With r2SCAN, we obtain for amorphous Ga2O3 with one added In atom (q = +3, average of the lowest-energy sites of the cells) (remark: this method missed its lab check; a learned potential made the glass) a nearest-neighbour distance from In of 2.08 Å.